First-principles data

Bi₃SbTe₂ (space group C2/c, no. 15) by vdW-DF-cx -> calculated band-gap energy 0.0 eV
MoHfSi (space group P6̄2m, no. 189) by HSE06 hybrid DFT -> calculated band-gap energy 0.0 eV
Ag₇Pt₃ (space group Pmm2, no. 25), (1 1 0)-oriented surface, t_film = 4.6 Å by HSE12s -> calculated band-gap energy 0.0 eV
Cd2Ge2PAs3 (space group C2) by GW (G₀W₀@r2SCAN) -> calculated band-gap energy 0.7 eV
TiPtCuAl (space group F-43m) by PBEsol+DMFT -> calculated band-gap energy 0.0 eV
AlCuNi (space group I4mm, no. 107), (1 1 0)-oriented surface, t_film = 10.3 Å by r2SCAN meta-GGA -> calculated band-gap energy 0.0 eV
SbP (antimony monophosphide) (space group P1̄, no. 2), 2D sheet, layer count 2 by rVV10 -> calculated band-gap energy 0.0 eV
Zr₃PAs (space group Cmcm, no. 63) by DFT-LDA -> calculated band-gap energy 0.0 eV